Calculated properties

According to RPBE at r²SCAN's lattice, C on O's site next to a vacancy of O in HfO2 (Pca21) (charge +3, at a 3-fold site of O and a 4-fold site of O, C1 symmetry) has a bond length C-O (at the defect) of 1.416 Å.
According to rev-vdW-DF2, Cu_6/SiO2(101) (α-cristobalite, 2.4 OSiMe3 nm⁻², 2.4 OH nm⁻²) (lowest form found, unreacted with the surface) (remark: the same calculation in r2SCAN+rVV10 missed its lab check; may include a change of the surface itself; an atom lies within the surface; rests on an intact structure that is metastable against reacting with the surface) has an energy to split into adsorbed clusters of 4 and 2 atoms of 1.60 eV and an energy to split into adsorbed clusters of 3 and 3 atoms of 2.75 eV.